1. Co2Si3(0001) (P-3m1, No. 164), slab thickness = 18.5 Å: DFT-r2SCAN mean distance to the nearest neighbour 2.273 Å, distance between the film's outermost nuclei 17.13 Å, shortest distance between two atoms 2.216 Å
2. In2ZnPd8(110) (C2/m, No. 12), slab thickness = 7.8 Å: DFT-r2SCAN mean distance to the nearest neighbour 2.643 Å, distance between the film's outermost nuclei 7.103 Å, shortest distance between two atoms 2.559 Å
3. Ni2CuSb, (110) film, about 10 Å thick, with Ag for the outermost Cu: DFT-PBEsol mean distance to the nearest neighbour 2.498 Å, height between the outermost atoms 8.987 Å, distance from a replaced site to the nearest atom of the rest of the film 2.709 Å
4. Pb2MgS3(010) (Immm, No. 71), slab thickness = 11.5 Å: DFT-HSE06 mean distance to the nearest neighbour 2.625 Å, distance between the film's outermost nuclei 9.041 Å, shortest distance between two atoms 2.545 Å
5. La2PTe(11-20) (R3m, No. 160), slab thickness = 17.0 Å: DFT-r2SCAN mean distance to the nearest neighbour 2.979 Å, distance between the film's outermost nuclei 15.41 Å, shortest distance between two atoms 2.801 Å
6. InZnAuSc(110) (F-43m, No. 216), slab thickness = 11.7 Å: DFT-r2SCAN mean distance to the nearest neighbour 2.829 Å, distance between the film's outermost nuclei 10.29 Å, shortest distance between two atoms 2.797 Å
7. HfSSe (C2/m), sheet, 3 layers: r2SCAN+D3(BJ) mean distance to the nearest neighbour 2.581 Å, height between the outermost atoms 15.37 Å, mean spacing of the layers 6.085 Å
8. CaZnP (C2/m), (001) surface, 18.8 Å film: DFT-HSE06 mean distance to the nearest neighbour 2.620 Å, distance between the film's outermost nuclei 16.41 Å, shortest distance between two atoms 2.482 Å
9. Fe3W2P(10-10) (P63/mmc, No. 194), slab thickness = 4.1 Å: DFT-r2SCAN mean distance to the nearest neighbour 2.396 Å, distance between the film's outermost nuclei 2.720 Å, shortest distance between two atoms 2.351 Å
10. Cu2Au(110) (I4/mmm, No. 139), slab thickness = 10.8 Å: DFT-r2SCAN mean distance to the nearest neighbour 2.530 Å, distance between the film's outermost nuclei 8.763 Å, shortest distance between two atoms 2.466 Å
11. ScPtAgIn, (110) film, about 12 Å thick, with Li for the outermost Ag: DFT-PBEsol mean distance to the nearest neighbour 2.712 Å, height between the outermost atoms 11.89 Å, distance from a replaced site to the nearest atom of the rest of the film 2.723 Å
12. LaFe2PN (Cmcm), (100) surface, 5.6 Å film: DFT-r2SCAN mean distance to the nearest neighbour 2.022 Å, distance between the film's outermost nuclei 3.918 Å, shortest distance between two atoms 1.712 Å